Compound; Case; Functional; Remark; Result
wet-etch step in which HF and H3O⁺ in water jointly break the In-O bond of the In2O3 cluster model InF2(H2O)-OIn(OH)2(H2O); route starting with metal binding of the new group, in 1 M pre-associated etchant with 3 extra explicit solvent waters; PBE0-D3(BJ)/SMD//B3LYP-D4; "this method missed its lab check; includes the metal's uptake of water; the metal may hold too few waters; forms with a further bridge, which can be much lower, were left out"; "relative Gibbs energy of the pre-reactive complex (25 °C, separated reactants as zero) -113.8 kJ mol⁻¹; G_rel of the 1st TS (forming In–F bond, 25 °C, zero at separated reactants) -89.2 kJ mol⁻¹; relative Gibbs energy ΔG of the intermediate (bond uncleaved, incoming non-water group bound to the metal, 25 °C, separated reactants as zero) -127.1 kJ mol⁻¹; ΔG(separated reactants → product complex) at 25 °C -80.7 kJ mol⁻¹"
In–O hydrolysis (cluster: In(OH)F(H2O)-OIn(OH)2(H2O), model for: In2O3, reagent and solvent: water); hydrolytic cleavage in neat water with 3 additional explicit waters; ωB97M-V/C-PCM//B3LYP-D4; "this method missed its lab check; includes the metal's uptake of water; the metal may hold too few waters; forms with a further bridge, which can be much lower, were left out"; "relative Gibbs energy of the pre-reactive complex (25 °C, separated reactants as zero) -74.0 kJ mol⁻¹; transition-state Gibbs energy with respect to the separated reactants (In–O scission, 25 °C) -20.1 kJ mol⁻¹; ΔG(separated reactants → product complex) at 25 °C -18.1 kJ mol⁻¹"
aqueous-phase Ge–H bond breaking induced by OH⁻ in the Ge(SiH3)2(OH)–H cluster representing SiGe; 3 additional explicit water molecules, 1 M etchant, associative mechanism; LC-ωPBE-D3(BJ)/SMD//B3LYP-D4; this method missed its lab check; "relative Gibbs energy of the pre-reactive complex (25 °C, separated reactants as zero) 12.4 kJ mol⁻¹; Gibbs free energy of the first transition state (Ge-O bond formation and H transfer) relative to the separated reactants at 25 °C 37.7 kJ mol⁻¹; ΔG for forming the first intermediate, an adduct, from the separate reactants at 25 °C 38.2 kJ mol⁻¹; G_rel of intermediate 2 after bond scission and attachment of a new group to the center (25 °C, reference: separated reactants) 98.2 kJ mol⁻¹; free energy of the H-transfer transition state TS3 relative to the isolated reactants at 25 °C 99.1 kJ mol⁻¹; ΔG(separated reactants → product complex) at 25 °C 10.8 kJ mol⁻¹"
Ge–Sn hydrolysis (cluster: GeF3-SnH3, model for: GeSn, reagent and solvent: water); associative mechanism, in pure water, 3 extra water molecules treated explicitly; r2SCAN-D4/SMD//B3LYP-D4; this method missed its lab check; "relative Gibbs energy of the pre-reactive complex (25 °C, separated reactants as zero) 22.9 kJ mol⁻¹; ΔG for forming the first intermediate, an adduct, from the separate reactants at 25 °C 32.3 kJ mol⁻¹; ΔG(separated reactants → TS2) for Ge–Sn bond cleavage with 2 transfers of H at 25 °C 139.8 kJ mol⁻¹; G_rel of intermediate 2 after bond scission and attachment of a new group to the center (25 °C, reference: separated reactants) 132.3 kJ mol⁻¹; free energy of the H-transfer transition state TS3 relative to the isolated reactants at 25 °C 139.5 kJ mol⁻¹; ΔG(separated reactants → product complex) at 25 °C 27.0 kJ mol⁻¹"
hydrolytic Si–O bond scission of Si(OH)3-OH by H3O⁺ in aqueous acid; 3 additional explicit water molecules, 1 M etchant, associative mechanism; ωB97M-V/C-PCM//B3LYP-D4; "this method missed its lab check; probably too high, as the hydronium must stay beside the bond"; "relative Gibbs energy of the pre-reactive complex (25 °C, separated reactants as zero) 29.1 kJ mol⁻¹; Gibbs free energy of the first transition state (Si-O bond formation and H transfer) relative to the separated reactants at 25 °C 64.9 kJ mol⁻¹; free energy ΔG of the reaction intermediate referenced to infinitely separated reactants (adduct, 25 °C) 60.1 kJ mol⁻¹; G(TS2) − G(separated reactants) for Si–O bond breaking with H transfer at 25 °C 63.8 kJ mol⁻¹; ΔG(separated reactants → product complex) at 25 °C 32.4 kJ mol⁻¹"
the aqueous cleavage of the Si-O bond of Si(CH3)3-OSi(OH)3 (a cluster model of a silylated oxide or low-k film) by HF with H3PO4; 3 further explicit waters, etchant at 1 mol/L, its parts already together, direct path with no adduct; ωB97M-V/SMD//B3LYP-D4; this method missed its lab check; "relative Gibbs energy of the pre-reactive complex (25 °C, separated reactants as zero) 14.3 kJ mol⁻¹; free energy of activation for Si–F bond formation with Si–O bond cleavage and 2 hydrogen transfers at 25 °C, measured from the isolated reactants 91.4 kJ mol⁻¹; ΔG(separated reactants → product complex) at 25 °C 9.4 kJ mol⁻¹"
wet-etch step in which aqueous F⁻ breaks the Si-N bond of the SiCN cluster model Si(NH2)3-N(CH3)2; 3 additional explicit water molecules, 1 M etchant, associative mechanism; ωB97M-V/C-PCM//B3LYP-D4; this method missed its lab check; "relative Gibbs energy of the pre-reactive complex (25 °C, separated reactants as zero) 38.9 kJ mol⁻¹; G_rel of the 1st TS (forming Si–F bond, 25 °C, zero at separated reactants) 76.8 kJ mol⁻¹; ΔG for forming the first intermediate, an adduct, from the separate reactants at 25 °C 60.0 kJ mol⁻¹; G(INT2, adduct) − G(separated reactants) at 25 °C 42.4 kJ mol⁻¹; ΔG‡ for Si-N bond cleavage via TS3 measured from the separated reactants at 25 °C 58.0 kJ mol⁻¹; ΔG(separated reactants → product complex) at 25 °C 2.0 kJ mol⁻¹"
the aqueous cleavage of the Si-Si bond of SiH3-SiH3 (a cluster model of silicon) by HF with acetic acid; 3 further explicit waters, etchant at 1 mol/L, its parts already together, direct path with no adduct; LC-ωPBE-D3(BJ)/SMD//B3LYP-D4; this method missed its lab check; "relative Gibbs energy of the pre-reactive complex (25 °C, separated reactants as zero) 28.8 kJ mol⁻¹; Gibbs free energy of the transition state (Si–F formation, Si–Si cleavage and 4 H transfers) relative to the separated reactants at 25 °C 118.7 kJ mol⁻¹; ΔG(separated reactants → product complex) at 25 °C -49.5 kJ mol⁻¹"
aqueous Si-O bond rupture in the Si(NH2)3-OSiH3 cluster model of Si oxynitride with H3PO4 as the etching species; 3 additional explicit water molecules, 1 M etchant, associative mechanism; r2SCAN-D4/SMD//B3LYP-D4; this method missed its lab check; "relative Gibbs energy of the pre-reactive complex (25 °C, separated reactants as zero) -19.1 kJ mol⁻¹; G_rel of the 1st TS (forming Si–O bond, 25 °C, zero at separated reactants) -2.4 kJ mol⁻¹; ΔG for forming the first intermediate, an adduct, from the separate reactants at 25 °C -34.8 kJ mol⁻¹; G(INT2, adduct) − G(separated reactants) at 25 °C 3.8 kJ mol⁻¹; ΔG‡ for Si-O bond cleavage via TS3 measured from the separated reactants at 25 °C 14.2 kJ mol⁻¹; ΔG(separated reactants → product complex) at 25 °C -18.0 kJ mol⁻¹"
the aqueous cleavage of the Zr-O bond of Zr(OH)3-OSi(OH)3 (a cluster model of a silicate of Zr) by HCl; 3 further explicit waters, etchant at 1 mol/L, its parts already together, a path on which the metal first binds the new group; PBE0-D3(BJ)/SMD//B3LYP-D4; "this method missed its lab check; includes the metal's uptake of water; the metal may hold too few waters; forms with a further bridge, which can be much lower, were left out"; "relative Gibbs energy of the pre-reactive complex (25 °C, separated reactants as zero) -64.0 kJ mol⁻¹; G_rel of the 1st TS (forming Zr–Cl bond, 25 °C, zero at separated reactants) -31.2 kJ mol⁻¹; Gibbs free energy of the first intermediate (bond intact, new non-water ligand on the metal) relative to the separated reactants at 25 °C -59.7 kJ mol⁻¹; G_rel of the 2nd TS (H transfer, 25 °C, reference: reactants at infinite separation) -25.6 kJ mol⁻¹; ΔG of the second intermediate vs. separated reactants (bond intact, new ligand other than H2O on the metal, 25 °C) -22.7 kJ mol⁻¹; ΔG(separated reactants → product complex) at 25 °C -35.4 kJ mol⁻¹"
aqueous cleavage of the Ge-Ge bond of Ge(GeH3)(OH)2-GeH3 (a cluster model of germanium) by water (helped by ethylenediamine); 3 additional explicit water molecules, 1 M etchant, associative mechanism; ωB97M-V/C-PCM//B3LYP-D4; this method missed its lab check; "relative Gibbs energy of the pre-reactive complex (25 °C, separated reactants as zero) 14.2 kJ mol⁻¹; ΔG for forming the first intermediate, an adduct, from the separate reactants at 25 °C 48.4 kJ mol⁻¹; ΔG_TS2 (Ge-Ge breaking, T = 25 °C, relative to the free reactants) 70.9 kJ mol⁻¹; G_rel of intermediate 2 after bond scission and attachment of a new group to the center (25 °C, reference: separated reactants) 62.8 kJ mol⁻¹; free energy of the H-transfer transition state TS3 relative to the isolated reactants at 25 °C 83.2 kJ mol⁻¹; ΔG(separated reactants → product complex) at 25 °C -0.8 kJ mol⁻¹"
wet-etch step in which aqueous F⁻ breaks the Si-N bond of the SiCN cluster model Si(CH2SiH3)(OH)2-NHSiH3; 3 additional explicit water molecules, 1 M etchant, associative mechanism; LC-ωPBE-D3(BJ)/SMD//B3LYP-D4; this method missed its lab check; "relative Gibbs energy of the pre-reactive complex (25 °C, separated reactants as zero) 26.2 kJ mol⁻¹; G_rel of the 1st TS (forming Si–F bond, 25 °C, zero at separated reactants) 57.5 kJ mol⁻¹; ΔG for forming the first intermediate, an adduct, from the separate reactants at 25 °C 50.4 kJ mol⁻¹; G_rel of the 2nd TS (H transfer, 25 °C, reference: reactants at infinite separation) 85.6 kJ mol⁻¹; G(INT2, adduct) − G(separated reactants) at 25 °C 73.5 kJ mol⁻¹; ΔG(separated reactants → product complex) at 25 °C 17.2 kJ mol⁻¹"
OH⁻-induced splitting of Sc(OH)2(H2O)-NHSc(OH)2(H2O) (ScN model cluster) at its Sc–N bond under aqueous conditions; reactants plus 3 explicit H2O, etchant conc. 1 M, hydrolysis route; ωB97M-V/SMD//B3LYP-D4; "this method missed its lab check; includes the metal's uptake of water; the metal may hold too few waters; forms with a further bridge, which can be much lower, were left out"; "relative Gibbs energy of the pre-reactive complex (25 °C, separated reactants as zero) -81.9 kJ mol⁻¹; Gibbs energy of the transition state relative to the separated reactants (Sc-N breaks and H transfer, 25 °C) -37.9 kJ/mol; ΔG(separated reactants → product complex) at 25 °C -113.4 kJ mol⁻¹"
aqueous Si-Si bond oxidation reaction SiH2(SiH3)-SiH3 + HOCl (cluster model of silicon); 3 additional explicit water molecules, 1 M etchant, single-step oxidation; r2SCAN-D4/SMD//B3LYP-D4; this method missed its lab check; "relative Gibbs energy of the pre-reactive complex (25 °C, separated reactants as zero) 29.4 kJ mol⁻¹; Gibbs energy of the transition state relative to the separated reactants (2 Si-O bonds form, Si-Si breaks, O-Cl breaks and 2 H transfers, 25 °C) 70.7 kJ/mol; ΔG(separated reactants → product complex) at 25 °C -390.1 kJ mol⁻¹"
wet-etch step in which aqueous F⁻ breaks the Si-Ge bond of the SiGe cluster model Si(SiH3)2(OH)-GeH3; 3 additional explicit water molecules, 1 M etchant, associative mechanism; ωB97M-V/C-PCM//B3LYP-D4; this method missed its lab check; "relative Gibbs energy of the pre-reactive complex (25 °C, separated reactants as zero) 17.9 kJ mol⁻¹; G_rel of the 1st TS (forming Si–F bond, 25 °C, zero at separated reactants) 37.7 kJ mol⁻¹; ΔG for forming the first intermediate, an adduct, from the separate reactants at 25 °C 18.2 kJ mol⁻¹; G_rel of intermediate 2 after bond scission and attachment of a new group to the center (25 °C, reference: separated reactants) 17.5 kJ mol⁻¹; free energy of the H-transfer transition state TS3 relative to the isolated reactants at 25 °C 35.2 kJ mol⁻¹; ΔG(separated reactants → product complex) at 25 °C -40.7 kJ mol⁻¹"
Si–O bond scission in SiF3-OSiH3, a molecular model of SiO2, via acidic hydrolysis with H3O⁺ in water; 3 additional explicit water molecules, 1 M etchant, associative mechanism; PBE0-D3(BJ)/SMD//B3LYP-D4; "this method missed its lab check; probably too high, as the hydronium must stay beside the bond"; "relative Gibbs energy of the pre-reactive complex (25 °C, separated reactants as zero) 34.8 kJ mol⁻¹; Gibbs free energy of the first transition state (Si-O bond formation and H transfer) relative to the separated reactants at 25 °C 57.1 kJ mol⁻¹; ΔG for forming the first intermediate, an adduct, from the separate reactants at 25 °C 52.4 kJ mol⁻¹; G_rel of the 2nd TS (H transfer, 25 °C, reference: reactants at infinite separation) 64.2 kJ mol⁻¹; G(INT2, adduct) − G(separated reactants) at 25 °C 59.4 kJ mol⁻¹; free energy of the H-transfer transition state TS3 relative to the isolated reactants at 25 °C 58.5 kJ mol⁻¹"
Si–H bond cleavage in SiH(SiH3)2-H (Si cluster model) by H2O in aqueous solution; associative mechanism, in pure water, 3 extra water molecules treated explicitly; ωB97M-V/SMD//B3LYP-D4; this method missed its lab check; "relative Gibbs energy of the pre-reactive complex (25 °C, separated reactants as zero) 22.4 kJ mol⁻¹; free energy ΔG of the reaction intermediate referenced to infinitely separated reactants (adduct, 25 °C) 123.6 kJ mol⁻¹; G_TS2 − ΣG(isolated reactants) at 25 °C (cleavage of the Si–H bond accompanied by 2 H transfers) 127.8 kJ mol⁻¹; ΔG(separated reactants → product complex) at 25 °C -23.2 kJ mol⁻¹"
aqueous Zr-O scission with H2O2 as the etching species (no O-O cleavage, Zr(OH)2F-OZr(OH)3 cluster for ZrO2); 3 extra explicit H2O, [etchant] = 1 M, incoming ligand coordinates to the metal first; PBE0-D3(BJ)/SMD//B3LYP-D4; "this method missed its lab check; includes the metal's uptake of water; the metal may hold too few waters; forms with a further bridge, which can be much lower, were left out"; "relative Gibbs energy of the pre-reactive complex (25 °C, separated reactants as zero) -39.5 kJ mol⁻¹; Gibbs free energy of the first intermediate (bond intact, new non-water ligand on the metal) relative to the separated reactants at 25 °C -40.5 kJ mol⁻¹; G_rel of the 2nd TS (H transfer, 25 °C, reference: reactants at infinite separation) -38.0 kJ mol⁻¹; ΔG of the second intermediate vs. separated reactants (bond intact, new ligand other than H2O on the metal, 25 °C) -73.0 kJ mol⁻¹; ΔG‡ for Zr-O bond cleavage via TS3 measured from the separated reactants at 25 °C -2.7 kJ mol⁻¹; ΔG(separated reactants → product complex) at 25 °C -48.4 kJ mol⁻¹"
the aqueous cleavage of the Si-Si bond of SiH2(OH)-SiH2SiH3 (a cluster model of silicon) by water; 3 further explicit waters, in pure water, direct path with no adduct; ωB97M-V/SMD//B3LYP-D4; this method missed its lab check; "relative Gibbs energy of the pre-reactive complex (25 °C, separated reactants as zero) 15.3 kJ mol⁻¹; ΔG‡ relative to separated reactants at 25 °C (TS1: Si–O forming, Si–Si breaking, H transfer) 91.0 kJ mol⁻¹; relative free energy of the post-cleavage intermediate carrying a new group on its center (25 °C, sum of isolated reactants set to zero) 68.0 kJ mol⁻¹; free energy of the second transition state (2 hydrogen transfers) with respect to the isolated reactants at 25 °C 73.2 kJ mol⁻¹; ΔG(separated reactants → product complex) at 25 °C -86.8 kJ mol⁻¹"
the aqueous cleavage of the Ga-Sb bond of Ga(OH)2(H2O)-SbH2 (a cluster model of GaSb) by water; 3 further explicit waters, in pure water, hydrolysis; ωB97M-V/C-PCM//B3LYP-D4; "this method missed its lab check; includes the metal's uptake of water; the metal may hold too few waters"; "relative Gibbs energy of the pre-reactive complex (25 °C, separated reactants as zero) -14.7 kJ mol⁻¹; free energy of activation for step 1 (hydrogen transfer) relative to the separate reactants at 25 °C 104.0 kJ mol⁻¹; relative Gibbs free energy of the intermediate at 25 °C (bond not yet cleaved, nothing new on the metal centre apart from water, separated reactants = 0) 68.6 kJ mol⁻¹; Gibbs energy of the second transition state relative to the separated reactants (Ga-O forms and Ga-Sb breaks, 25 °C) 70.2 kJ/mol; ΔG(separated reactants → product complex) at 25 °C 19.5 kJ mol⁻¹"
the aqueous cleavage of the Si-C bond of Si(CH2SiH3)2(OH)-CH2SiH3 (a cluster model of SiC or SiCO) by water; 3 further explicit waters, in pure water, direct path with no adduct; LC-ωPBE-D3(BJ)/SMD//B3LYP-D4; this method missed its lab check; "relative Gibbs energy of the pre-reactive complex (25 °C, separated reactants as zero) 11.8 kJ mol⁻¹; Gibbs energy of the transition state relative to the separated reactants (Si-O forms, Si-C breaks and H transfer, 25 °C) 192.1 kJ/mol; ΔG(separated reactants → product complex) at 25 °C -67.8 kJ mol⁻¹"
breaking of the Si-N bond by HF2⁻(aq) in SiN_x modeled as the cluster Si(NH2)2(OH)-N(SiH3)2; 3 additional explicit water molecules, 1 M etchant, associative mechanism; r2SCAN-D4/SMD//B3LYP-D4; this method missed its lab check; "relative Gibbs energy of the pre-reactive complex (25 °C, separated reactants as zero) 4.0 kJ mol⁻¹; G_rel of the 1st TS (forming Si–F bond, 25 °C, zero at separated reactants) 31.0 kJ mol⁻¹; ΔG for forming the first intermediate, an adduct, from the separate reactants at 25 °C -23.3 kJ mol⁻¹; G(INT2, adduct) − G(separated reactants) at 25 °C 14.4 kJ mol⁻¹; free energy of the H-transfer transition state TS3 relative to the isolated reactants at 25 °C 30.7 kJ mol⁻¹; ΔG(INT3, adduct) vs. separated reactants at 25 °C 26.6 kJ mol⁻¹"
aqueous silicon–hydrogen bond oxidation in the SiH(SiH3)2–H cluster model of Si with Br2 as the oxidizer; 3 additional explicit water molecules, 1 M etchant, single-step oxidation; r2SCAN-D4/SMD//B3LYP-D4; this method missed its lab check; "relative Gibbs energy of the pre-reactive complex (25 °C, separated reactants as zero) 28.5 kJ mol⁻¹; ΔG(separated reactants → product complex) at 25 °C -214.8 kJ mol⁻¹"
Si-Ge bond oxidation in an aqueous medium with H2O2 as the oxidizing agent (SiGe represented by a SiH(GeH3)(SiH3)-GeH3 cluster); multistep oxidation in 1 M etchant with 3 extra explicit solvent waters; r2SCAN-D4/SMD//B3LYP-D4; this method missed its lab check; "relative Gibbs energy of the pre-reactive complex (25 °C, separated reactants as zero) 29.5 kJ mol⁻¹; free energy ΔG of the reaction intermediate referenced to infinitely separated reactants (adduct, 25 °C) 89.2 kJ mol⁻¹; Gibbs energy of the second transition state relative to the separated reactants (Ge-O forms, Si-Ge breaks, O-O breaks and 2 H transfers, 25 °C) 97.2 kJ/mol; ΔG(separated reactants → product complex) at 25 °C -374.1 kJ mol⁻¹"